Relaxed structures from a DFT study of interstitial O near the interface of amorphous ZrO2 on amorphous Al2O3

They can include metastable forms and reference structures, such as a clean host or a free molecule. Learned potentials proposed many of the starting structures, and made any amorphous part.

A periodic cell (Al52O159Zr40, charge +2), relaxed in r2SCAN:
251
Lattice="11 0 0 0 11 0 0 0 23.5601" pbc="T T T"
O 0.711 4.507 0.114
Zr 0.016 6.532 0.192
Zr 1.126 9.464 0.289
Zr 4.617 2.239 0.426
O 2.325 0.138 0.51
O 9.599 3.087 0.515
O 3.856 5.359 0.492
O 6.928 7.157 0.548
Zr 8.102 1.788 0.786
O 9.842 8.14 1.002
Zr 7.901 8.851 0.999
Zr 4.4 9.998 1.038
O 4.292 7.739 1.446
O 8.491 10.901 1.384
O 1.348 7.645 1.453
O 0.836 1.913 1.623
O 7.44 4.926 1.579
O 6.208 9.764 1.774
Zr 5.396 5.748 1.905
O 4.309 1.026 1.995
O 4.994 3.631 2.042
Zr 10.974 3.765 2.147
O 10.178 5.732 2.091
O 0.569 9.96 2.243
O 6.944 1.616 2.58
Zr 2.004 0.586 2.742
O 3.183 9.813 2.698
Zr 10.617 8.192 2.909
O 1.648 4.292 2.987
O 8.447 8.954 3.09
Zr 2.95 7.868 3.262
Zr 8.338 5.328 3.354
O 3.931 6.095 3.382
O 6.669 6.665 3.378
Zr 7.394 10.757 3.355
Zr 5.174 2.327 3.592
O 9.512 3.565 3.618
O 1.167 7.073 3.932
O 3.256 1.591 4.094
O 6.966 3.931 4.223
O 8.988 0.678 4.273
O 9.406 6.974 4.324
O 0.957 0.742 4.484
Zr 2.693 4.858 4.543
O 6.067 9.596 4.469
O 4.42 3.83 4.744
O 10.943 9.057 4.815
Zr 7.46 7.933 4.874
Zr 8.328 2.501 5.051
O 6.449 1.498 5.209
O 3.416 8.312 5.2
Zr 10.377 10.826 5.527
O 1.706 3.358 5.605
Zr 0.06 7.142 5.745
O 7.52 5.995 5.753
O 8.542 9.514 5.763
Zr 2.364 1.43 5.951
Zr 5.855 4.711 5.991
O 1.647 5.851 6.053
Zr 4.787 9.461 6.132
O 4.194 0.436 6.28
O 10.037 1.988 6.305
O 10.17 5.389 6.438
O 4.19 5.875 6.435
O 6.436 8.292 6.643
O 7.679 3.494 6.74
O 1.412 10.836 6.775
O 4.855 3.233 7.224
Zr 0.669 4.13 7.185
O 0.982 8.064 7.328
Zr 5.806 1.395 7.425
Zr 2.886 6.92 7.5
Zr 8.418 5.309 7.597
O 10.023 10.428 7.584
O 7.829 0.743 7.676
Zr 7.875 9.507 7.666
O 1.571 2.356 7.915
O 8.896 7.486 7.922
O 3.649 8.793 7.949
O 5.843 10.326 7.942
O 6.352 5.322 8.031
Zr 9.571 1.573 8.266
O 9.963 3.749 8.44
Zr 0.874 9.871 8.361
O 1.5 5.515 8.459
O 3.983 0.996 8.885
Zr 5.03 4.204 9.031
O 6.167 2.451 9.261
O 3.897 6.229 9.4
O 0.057 0.714 9.53
Zr 4.352 10.046 9.508
O 8.518 5.56 9.665
O 8.641 9.471 9.664
Zr 2.245 1.78 9.771
O 3.149 3.732 9.78
Zr 9.366 7.396 9.949
O 2.209 10.435 9.891
O 1.593 7.729 10.047
O 0.298 8.43 10.064
O 5.954 8.495 10.099
O 8.972 2.141 10.161
Zr 1.975 5.374 10.399
O 0.805 3.703 10.609
Zr 9.577 4.037 10.642
O 5.818 10.952 10.756
Zr 4.74 7.191 11.028
Zr 5.658 1.906 11.149
O 5.523 4.116 11.107
O 10.654 6.03 11.069
Zr 7.366 9.701 11.229
O 3.729 8.942 11.282
O 3.727 1.681 11.436
Zr 10.218 0.918 11.477
O 8.476 7.862 11.643
Zr 1.652 9.107 11.72
O 1.313 1.474 11.76
O 3.022 6.333 11.93
O 8.238 0.415 11.998
O 8.228 4.406 12.207
O 6.266 6.508 12.227
O 10.223 2.812 12.311
O 10.986 10.149 12.268
Al 0.934 3.236 12.373
Al 6.513 4.748 12.373
Al 2.777 1.289 12.905
Al 10.767 6.301 12.85
O 6.496 2.171 12.999
O 0.998 7.605 13.026
O 0.892 4.92 13.117
Al 7.596 7.345 13.146
O 6.997 9.094 13.16
O 2.156 10.516 13.399
Al 8.169 1.377 13.575
O 2.235 2.901 13.554
O 9.13 6.3 13.685
Al 2.55 6.767 13.686
O 4.297 0.648 13.762
O 9.895 0.802 13.845
O 3.495 8.294 14.077
Al 0.346 10.719 14.094
O 6.619 4.624 14.151
Al 8.43 4.555 14.189
O 4.252 6.049 14.16
Al 5.682 1.453 14.42
Al 3.645 10.075 14.448
O 8.688 2.834 14.53
O 7.094 0.422 14.717
O 3.978 4.719 14.721
Al 1.752 4.181 14.834
Al 6.906 9.651 14.838
O 6.782 7.317 14.886
O 0.92 1.187 15.103
Al 10.317 2.173 15.108
Al 4.898 7.59 15.079
O 1.921 6 15.235
O 10.947 3.898 15.399
O 5.213 9.47 15.365
O 10.852 9.64 15.386
Al 5.508 4.3 15.454
O 5.35 2.545 15.758
O 8.266 9.148 15.837
O 8.473 5.206 15.97
O 3.193 10.881 15.979
Al 8.244 7.275 16.07
O 2.42 3.192 16.203
Al 2.221 1.369 16.257
O 10.022 7.074 16.36
O 9.717 1.231 16.502
Al 10.321 5.197 16.584
Al 9.342 10.42 16.558
O 4.33 7.166 16.693
Al 0.092 8.448 16.678
Al 2.335 6.279 16.983
O 5.899 4.831 17.101
Al 4.296 10.305 17.293
O 1.668 7.937 17.355
Al 5.599 2.264 17.54
Al 7.701 4.692 17.55
O 0.767 5.524 17.551
O 7.374 7.07 17.628
O 7.309 2.838 17.656
O 8.045 0.009 17.78
O 5.414 0.58 17.82
Al 8.618 1.671 17.775
O 10.374 9.681 17.812
Al 5.611 7.499 17.886
O 2.515 1.536 17.964
Al 2.54 3.386 17.988
O 9.6 4.383 18.094
O 3.208 5.15 18.093
O 5.48 9.208 18.084
O 2.92 10.076 18.429
O 4.414 3.106 18.62
Al 4.905 4.915 18.654
Al 6.743 10.321 18.756
Al 2.094 8.652 18.915
O 1.144 3.541 19.126
Al 0.153 5.057 19.215
O 7.636 5.129 19.296
O 5.31 6.546 19.304
O 9.229 2.034 19.361
Al 8.006 7.003 19.424
Al 10.66 10.361 19.428
Al 2.63 0.517 19.491
O 9.732 6.901 19.644
O 7.581 8.895 19.563
O 0.809 0.633 19.732
Al 8.811 3.821 19.786
O 0.664 8.99 19.886
O 1.091 6.231 20.238
O 3.034 7.905 20.174
O 6.68 0.405 20.278
Al 0.905 2.312 20.378
O 5.296 4.416 20.449
O 2.67 2.008 20.513
Al 3.913 3.206 20.623
Al 10.979 7.557 20.637
O 9.411 10.732 20.584
Al 8.252 1.239 20.695
O 10.247 4.236 20.739
O 3.711 10.648 20.767
O 7.785 2.989 20.996
Al 2.674 6.307 21.028
Al 5.771 6.072 21.105
O 7.261 7.033 21.126
Al 7.213 8.778 21.277
Al 3.952 8.9 21.348
Al 5.256 0.29 21.447
O 2.938 4.537 21.371
O 5.018 2.213 21.611
O 5.629 9.385 21.676
Al 6.352 3.443 21.811
O 4.378 6.938 21.885
O 0.392 2.397 22.097
O 0.081 8.079 22.346
Al 9.472 10.6 22.337
O 8.439 1.01 22.481
Al 10.322 3.852 22.546
O 6.44 5.061 22.501
O 8.31 9.284 22.572
O 2.016 6.401 22.759
O 9.389 5.501 22.936
O 3.137 8.885 23.037
O 0.026 10.938 23.048
Al 2.487 4.547 23.142
O 5.098 0.345 23.238
O 2.74 2.772 23.446
Al 1.254 1.526 23.451
O 6.552 2.719 23.495
Al 7.723 5.68 23.513
Al 3.53 7.081 23.508

A periodic cell (Al52O159Zr40, charge +1, net moment 1 μB), relaxed in r2SCAN:
251
Lattice="11 0 0 0 11 0 0 0 23.5601" pbc="T T T"
O 0.696 4.5 0.138
Al 3.285 7.122 0.067
Zr 0.014 6.548 0.162
Zr 4.616 2.252 0.421
Zr 1.102 9.45 0.363
O 9.596 3.09 0.515
O 3.728 5.396 0.54
O 2.303 0.135 0.572
O 7.048 7.208 0.563
Zr 8.118 1.778 0.816
O 10.062 8.278 1.035
Zr 8.001 8.894 1.035
Zr 4.459 9.977 1.036
O 1.642 7.54 1.278
O 4.355 7.764 1.414
O 8.573 10.921 1.436
O 7.429 4.946 1.596
O 0.835 1.926 1.659
O 6.29 9.802 1.753
Zr 5.343 5.79 1.873
O 4.327 1.065 1.992
O 4.993 3.663 2.008
O 10.194 5.849 2.112
Zr 10.984 3.788 2.151
O 0.747 9.796 2.384
O 6.952 1.605 2.602
O 3.322 9.857 2.721
Zr 2.072 0.583 2.755
O 1.609 4.315 3.046
Zr 10.61 8.059 3.034
O 8.472 8.915 3.105
Zr 2.937 7.918 3.24
Zr 8.279 5.321 3.383
O 3.912 6.137 3.367
O 6.625 6.671 3.39
Zr 7.418 10.76 3.43
Zr 5.174 2.375 3.583
O 9.478 3.581 3.574
O 1.208 7.061 3.912
O 3.284 1.591 4.109
O 9.049 0.73 4.224
O 6.933 3.918 4.231
O 9.355 6.946 4.392
O 6.034 9.557 4.448
O 0.973 0.738 4.469
Zr 2.641 4.984 4.585
O 4.386 3.897 4.705
Zr 7.424 7.931 4.872
O 10.87 8.969 4.942
Zr 8.33 2.503 5.037
O 6.463 1.45 5.18
O 3.402 8.363 5.176
Zr 10.402 10.828 5.511
O 1.774 3.388 5.62
O 7.469 5.984 5.75
O 8.452 9.652 5.651
Zr 2.346 1.423 5.959
Zr 5.786 4.747 5.995
Zr 10.85 7.128 6.017
O 1.535 5.904 6.123
Zr 4.755 9.456 6.127
O 4.161 0.43 6.281
O 10.034 1.999 6.298
O 10.114 5.16 6.283
O 4.109 5.898 6.445
O 7.638 3.453 6.738
O 6.471 8.321 6.666
O 1.332 10.86 6.776
O 4.811 3.254 7.218
Zr 0.668 4.104 7.165
Zr 5.759 1.432 7.416
O 1.038 8.107 7.386
Zr 8.431 5.242 7.555
Zr 2.814 6.935 7.608
Zr 7.811 9.688 7.573
O 9.948 10.458 7.567
O 7.792 0.808 7.664
O 9.324 7.317 7.661
O 1.548 2.334 7.908
O 5.822 10.372 7.932
O 6.356 5.311 8.019
O 3.72 8.767 7.954
Zr 9.562 1.61 8.261
O 9.955 3.745 8.441
Zr 0.784 9.883 8.415
O 1.476 5.456 8.487
O 3.974 0.999 8.874
Zr 5.034 4.215 9.047
O 6.15 2.449 9.255
O 3.978 6.154 9.435
O 0.016 0.732 9.525
O 8.449 9.318 9.497
Zr 4.332 10.036 9.519
O 8.546 5.594 9.602
Zr 2.248 1.788 9.761
O 3.151 3.702 9.785
Zr 9.447 7.438 9.87
O 2.199 10.44 9.855
O 1.956 7.55 10.002
O 5.877 8.504 10.134
O 0.072 8.699 10.055
O 8.945 2.164 10.157
Zr 1.994 5.365 10.431
O 0.779 3.706 10.609
Zr 9.577 4.058 10.627
O 5.822 10.948 10.737
Zr 5.655 1.897 11.146
O 5.533 4.096 11.12
O 10.67 6.061 11.053
Zr 4.702 7.186 11.067
Zr 7.348 9.661 11.193
O 3.675 8.946 11.317
O 3.728 1.653 11.43
Zr 10.216 0.913 11.477
O 8.505 7.862 11.59
Zr 1.559 9.043 11.555
O 1.311 1.473 11.738
O 8.244 0.373 11.967
O 3.069 6.238 11.999
O 8.236 4.426 12.197
O 6.275 6.512 12.222
O 10.205 2.797 12.307
O 10.976 10.154 12.28
Al 0.918 3.22 12.366
Al 6.519 4.755 12.371
Al 10.779 6.305 12.833
Al 2.767 1.258 12.891
O 6.512 2.148 12.991
O 1.029 7.586 13
O 0.859 4.895 13.114
Al 7.63 7.344 13.109
O 7.004 9.081 13.138
O 2.151 10.513 13.386
O 2.226 2.884 13.544
Al 8.174 1.355 13.559
O 4.308 0.636 13.747
O 9.142 6.307 13.676
Al 2.573 6.781 13.7
O 9.892 0.788 13.849
O 6.632 4.619 14.147
O 3.525 8.285 14.107
Al 0.362 10.697 14.074
Al 8.444 4.548 14.18
O 4.279 6.051 14.203
Al 5.691 1.434 14.413
Al 3.629 10.071 14.424
O 8.685 2.823 14.521
O 7.103 0.399 14.704
O 3.993 4.713 14.736
Al 1.742 4.169 14.82
Al 6.915 9.624 14.828
O 6.799 7.334 14.884
O 0.913 1.175 15.111
Al 10.312 2.155 15.105
Al 4.916 7.59 15.105
O 1.929 5.987 15.225
O 10.941 3.884 15.396
O 5.224 9.478 15.392
O 10.862 9.63 15.383
Al 5.526 4.291 15.452
O 5.364 2.534 15.751
O 8.279 9.146 15.838
O 8.482 5.199 15.968
O 3.203 10.882 15.962
Al 8.249 7.277 16.079
Al 2.228 1.361 16.248
O 2.42 3.187 16.195
O 10.029 7.066 16.368
O 9.712 1.225 16.509
Al 10.328 5.188 16.577
Al 9.353 10.414 16.557
O 4.339 7.169 16.718
Al 0.102 8.441 16.674
Al 2.35 6.262 16.977
O 5.914 4.825 17.102
O 1.674 7.918 17.348
Al 4.328 10.29 17.257
Al 5.609 2.255 17.534
Al 7.717 4.675 17.546
O 0.788 5.488 17.529
O 7.318 2.827 17.645
O 7.376 7.076 17.639
O 5.426 0.574 17.815
Al 8.617 1.656 17.788
O 10.388 9.677 17.809
O 8.059 10.99 17.802
Al 5.616 7.501 17.912
O 2.546 1.533 17.955
Al 2.558 3.379 17.981
O 9.619 4.378 18.096
O 3.232 5.137 18.09
O 5.499 9.209 18.097
O 2.942 10.064 18.398
O 4.445 3.104 18.635
Al 4.934 4.913 18.668
Al 6.756 10.309 18.782
Al 2.119 8.642 18.901
O 1.166 3.516 19.129
Al 0.18 5.028 19.197
O 7.645 5.115 19.287
O 5.317 6.544 19.328
O 9.213 2.044 19.373
Al 7.988 6.989 19.447
Al 10.682 10.356 19.425
Al 2.665 0.497 19.474
O 7.568 8.88 19.612
O 0.837 0.625 19.722
O 9.713 6.914 19.654
Al 8.826 3.829 19.8
O 0.686 8.985 19.871
O 1.116 6.24 20.157
O 3.06 7.901 20.158
O 6.691 0.407 20.293
Al 0.95 2.291 20.39
O 2.708 1.984 20.508
O 5.325 4.421 20.474
Al 3.944 3.194 20.615
Al 10.994 7.547 20.608
O 9.437 10.748 20.58
Al 8.258 1.248 20.72
O 10.268 4.252 20.741
O 3.738 10.621 20.752
O 7.821 3.015 21.046
Al 2.684 6.298 21.001
Al 5.717 6.086 21.173
O 7.241 7.001 21.161
O 2.953 4.516 21.347
Al 7.217 8.749 21.331
Al 3.951 8.866 21.385
Al 5.261 0.277 21.454
O 5.045 2.214 21.613
O 5.634 9.369 21.727
Al 6.367 3.455 21.842
O 4.312 6.941 21.937
O 0.402 2.392 22.099
O 0.051 8.066 22.313
Al 9.502 10.6 22.329
O 8.446 0.992 22.499
Al 10.32 3.845 22.549
O 6.383 5.07 22.582
O 8.357 9.277 22.582
O 1.931 6.345 22.656
O 9.386 5.496 22.943
O 3.084 8.913 23.036
Al 2.46 4.538 23.116
O 0.034 10.946 23.081
O 5.08 0.353 23.235
O 2.729 2.765 23.437
Al 1.241 1.519 23.484
O 6.567 2.703 23.51
Al 7.726 5.689 23.533

A periodic cell (Al52O159Zr40, charge +1, net moment 1 μB), relaxed in r2SCAN:
251
Lattice="11 0 0 0 11 0 0 0 23.5601" pbc="T T T"
O 0.693 4.499 0.145
Al 3.277 7.123 0.082
Zr 0.008 6.549 0.174
Zr 4.614 2.249 0.43
Zr 1.099 9.452 0.377
O 9.592 3.089 0.524
O 3.726 5.398 0.544
O 2.301 0.136 0.572
O 7.045 7.207 0.558
Zr 8.116 1.772 0.824
O 10.064 8.28 1.04
Zr 7.998 8.894 1.042
Zr 4.462 9.974 1.044
O 1.642 7.538 1.287
O 4.357 7.766 1.417
O 8.579 10.915 1.419
O 7.427 4.948 1.602
O 0.837 1.93 1.659
O 6.292 9.804 1.761
Zr 5.347 5.793 1.879
O 4.325 1.062 1.996
O 4.993 3.661 2.006
O 10.196 5.853 2.113
Zr 10.989 3.788 2.16
O 0.746 9.798 2.39
O 6.948 1.596 2.594
O 3.318 9.857 2.721
Zr 2.078 0.59 2.757
O 1.615 4.322 3.046
Zr 10.609 8.059 3.044
O 8.476 8.915 3.103
Zr 2.938 7.92 3.253
Zr 8.283 5.326 3.395
O 3.916 6.142 3.369
O 6.627 6.679 3.387
Zr 7.42 10.758 3.451
Zr 5.178 2.374 3.586
O 9.485 3.592 3.579
O 1.208 7.06 3.932
O 3.289 1.596 4.11
O 9.068 0.742 4.184
O 6.935 3.913 4.223
O 9.369 6.952 4.395
O 6.026 9.549 4.446
O 0.974 0.752 4.457
Zr 2.653 4.981 4.59
O 4.394 3.901 4.702
Zr 7.438 7.933 4.869
Zr 8.34 2.499 5.023
O 10.875 8.973 4.954
O 6.475 1.435 5.16
O 3.4 8.373 5.175
Zr 10.402 10.845 5.498
O 1.781 3.394 5.622
O 8.435 9.693 5.614
O 7.501 5.975 5.718
Zr 2.342 1.421 5.962
Zr 5.806 4.753 5.986
Zr 10.902 7.14 6.023
O 1.59 5.909 6.15
Zr 4.759 9.452 6.13
O 4.157 0.423 6.274
O 10.036 1.98 6.276
O 10.169 5.175 6.279
O 4.152 5.917 6.439
O 7.691 3.451 6.725
O 6.489 8.316 6.66
O 1.311 10.869 6.758
O 4.838 3.26 7.202
Zr 0.714 4.128 7.187
Zr 5.757 1.429 7.41
O 1.084 8.096 7.423
Zr 8.47 5.25 7.532
O 7.783 0.816 7.638
Zr 2.869 6.92 7.646
O 9.354 7.332 7.639
Zr 7.808 9.704 7.554
O 9.926 10.466 7.555
O 1.568 2.342 7.903
O 5.819 10.372 7.923
O 6.403 5.297 7.988
O 3.749 8.758 7.972
Zr 9.547 1.628 8.242
O 9.994 3.749 8.427
Zr 0.745 9.882 8.411
O 1.505 5.482 8.526
O 3.966 1.014 8.858
Zr 5.082 4.217 9.038
O 6.161 2.422 9.238
O 4.069 6.074 9.415
O 0.005 0.759 9.507
O 8.408 9.311 9.475
Zr 4.319 10.076 9.521
O 8.578 5.594 9.569
Zr 2.251 1.803 9.761
O 3.184 3.676 9.783
O 2.184 10.434 9.823
Zr 9.474 7.461 9.855
O 0.052 8.745 10.02
O 8.925 2.188 10.128
O 5.805 8.509 10.159
O 2.271 7.452 10.271
Zr 2.075 5.368 10.455
O 0.79 3.735 10.627
Zr 9.593 4.069 10.6
O 5.844 10.967 10.683
Zr 4.476 7.295 11.045
Zr 5.659 1.899 11.138
O 5.573 4.054 11.104
O 10.66 6.087 11.058
Zr 7.312 9.635 11.163
Zr 10.203 0.881 11.449
O 3.729 1.623 11.434
Zr 1.565 9.035 11.491
O 3.689 9.144 11.45
O 8.451 7.829 11.551
O 1.301 1.469 11.738
O 8.236 0.363 11.943
O 8.239 4.478 12.174
O 3.172 6.032 12.196
O 6.145 6.555 12.242
O 10.173 2.764 12.278
Al 6.515 4.824 12.31
O 10.96 10.141 12.283
Al 0.88 3.212 12.359
Al 10.74 6.316 12.827
Al 2.75 1.249 12.888
O 6.504 2.123 12.991
O 1.031 7.56 13.012
Al 7.574 7.345 13.072
O 7.024 9.092 13.139
O 0.728 4.857 13.183
O 2.131 10.504 13.411
Al 8.169 1.356 13.524
O 2.205 2.904 13.538
O 9.104 6.339 13.687
Al 2.509 6.764 13.722
O 4.28 0.647 13.777
O 9.867 0.772 13.861
O 6.633 4.626 14.098
Al 8.448 4.557 14.128
Al 0.343 10.68 14.059
O 3.533 8.214 14.153
O 4.268 5.954 14.337
Al 5.692 1.412 14.408
Al 3.611 10.056 14.411
O 8.672 2.831 14.494
O 7.122 0.413 14.711
Al 1.607 4.116 14.828
O 4.097 4.7 14.758
Al 6.947 9.654 14.808
O 6.786 7.322 14.879
O 0.893 1.177 15.106
Al 10.272 2.126 15.107
Al 4.983 7.682 15.128
O 1.958 5.904 15.237
O 5.244 9.509 15.341
O 10.85 9.629 15.393
O 10.887 3.845 15.458
Al 5.68 4.244 15.483
O 5.396 2.519 15.758
O 8.27 9.135 15.845
O 8.449 5.187 15.964
O 3.187 10.849 15.971
Al 8.246 7.261 16.055
Al 2.213 1.341 16.24
O 2.406 3.182 16.183
O 10.023 7.051 16.361
O 9.692 1.217 16.521
Al 10.283 5.174 16.595
Al 9.339 10.409 16.562
O 4.392 7.171 16.693
Al 0.083 8.439 16.679
Al 2.285 6.23 16.995
O 5.918 4.826 17.12
O 1.665 7.903 17.343
Al 4.298 10.301 17.288
O 0.745 5.48 17.54
Al 5.602 2.249 17.557
Al 7.717 4.699 17.582
O 7.394 7.049 17.639
O 7.306 2.832 17.668
O 5.401 0.574 17.842
Al 8.602 1.652 17.801
O 10.369 9.667 17.817
O 8.039 10.988 17.804
O 2.535 1.519 17.947
Al 5.638 7.497 17.915
Al 2.546 3.362 17.978
O 9.583 4.38 18.11
O 3.216 5.135 18.07
O 5.494 9.207 18.072
O 2.918 10.055 18.414
O 4.424 3.108 18.627
Al 4.912 4.916 18.675
Al 6.744 10.303 18.788
Al 2.104 8.626 18.907
O 1.15 3.514 19.123
Al 0.159 5.027 19.219
O 7.632 5.117 19.324
O 5.309 6.545 19.324
O 9.21 2.036 19.382
Al 10.67 10.35 19.432
Al 2.646 0.493 19.486
Al 7.989 6.984 19.465
O 7.551 8.868 19.608
O 0.822 0.623 19.725
O 9.715 6.896 19.66
Al 8.809 3.819 19.818
O 0.673 8.976 19.871
O 1.115 6.238 20.159
O 3.052 7.896 20.163
O 6.682 0.397 20.297
Al 0.93 2.293 20.392
O 2.692 1.988 20.501
O 5.302 4.422 20.473
Al 3.926 3.194 20.63
Al 10.989 7.541 20.621
O 9.424 10.734 20.586
Al 8.25 1.236 20.727
O 10.259 4.242 20.747
O 3.724 10.622 20.757
O 7.798 2.999 21.041
Al 2.679 6.298 21.017
Al 5.714 6.083 21.178
O 7.234 7.003 21.167
Al 7.208 8.751 21.336
O 2.935 4.515 21.354
Al 3.94 8.863 21.393
Al 5.25 0.274 21.46
O 5.033 2.21 21.61
O 5.623 9.367 21.722
Al 6.356 3.446 21.849
O 4.307 6.936 21.938
O 0.398 2.392 22.103
O 0.042 8.062 22.318
Al 9.497 10.596 22.34
O 8.447 0.993 22.5
Al 10.318 3.843 22.565
O 6.386 5.064 22.576
O 8.348 9.275 22.584
O 1.925 6.347 22.665
O 9.384 5.493 22.944
O 3.079 8.91 23.04
Al 2.456 4.538 23.128
O 0.036 10.943 23.077
O 5.078 0.349 23.238
O 2.729 2.764 23.437
Al 1.24 1.517 23.487
O 6.563 2.696 23.508
Al 7.724 5.685 23.539
